Simulation summary

compound	space group	functional	theoretical bandgap energy [eV]
monoclinic Ba7Bi8TeCl40	P2	HSEsol	1.85
tetragonal Pt2TiO6	P42/mnm	r2SCAN+U	0.79